Crystal; Space group; Method; Volume per atom [Å³ per atom]
MgCdZnHgTe4; Aem2; r2SCAN; 33.1
CuMgO2; Amm2, No. 38; PBEsol; 10.8
TiCu3NaSe4; P-43m, No. 215; r2SCAN; 22.5
Mg3CdZn4O8; P3m1; PBEsol; 12.3
CrTiO4; Cmmm, No. 65; SevenNet-0 (machine-learned potential); 10.4
SnHfZn2O6; R3, No. 146; PBEsol; 11.4
Al5In2AsSbP5; Cm, No. 8; PET-MAD-S 1.6 (machine-learned potential); 23.4
TiLi3NaSe4; P-43m, No. 215; r2SCAN; 26.1